Compound	Case	Method	Remark	Result
Zn2SnO4 (P4122) with 25% Mo substitution for Sn (3.1×10²¹ cm⁻³)	periodic dopants in charge state q = 0, undoped lattice parameters from r2SCAN, w/o SOC	LAK on r2SCAN geometries	not checked against measurements	dopant-induced shift ΔE of the lowest-lying sublevel of the majority-spin valence-band edge -0.193 eV; spectral weight carried by the lowest level split from the top of the valence band, for majority spin 22 %; energy of the second-lowest majority-spin VBM-derived level relative to the undoped VBM 0.020 eV; spectral weight of the next-to-lowest majority-spin level formed by the splitting of the top of the valence band 71 %
bulk BAs (F-43m) in which 1.56% of the boron sites are occupied by cadmium (impurity density 5.7×10²⁰ cm⁻³)	periodic dopants in charge state q = 0, undoped lattice parameters from r2SCAN, w/o SOC	HSE06 on r2SCAN geometries	not checked against measurements; its carriers are neither clearly free nor bound; the valence band edge is ill-defined	valence band edge shift due to doping (lowest split component) -0.427 eV; Bloch spectral weight of the lowest level of the split VBM 36 %; energy shift upon doping of the second-lowest component of the split valence band maximum 0.325 eV; spectral weight carried by the second-lowest component of the split valence band maximum 62 %